## tetragonal Mg5Te4S (space group I-4m2)
r2SCAN+rVV10 results
phonon contribution to the Helmholtz free energy (T = 200 K): 5 meV atom⁻¹

## monoclinic KHC3O2 (space group P2_1/c)
r2SCAN + spin-orbit coupling results
remark: The holes are so heavy that they may hop rather than move in bands, which the calculation assumes
undoped thermopower at 900 K with ∇T along the direction of best electrical conduction: -239 μV K⁻¹
undoped Seebeck coefficient along the second-best conducting direction at 900 K: -716 μV K⁻¹

## Sr2RhIrSi2 (space group P-4m2), 193Ir Mössbauer spectrum
r2SCAN+rVV10 results
quadrupolar splitting for Ir: 1.13 mm/s
principal EFG component Vzz at the Ir site: 7.33 ×10²¹ V/m²
EFG asymmetry (Ir): 0.00

## tetragonal LaPd2B2C (space group I4/mmm)
r2SCAN meta-GGA results
visible transmittance T_vis at a film thickness of 10 nm: 39 %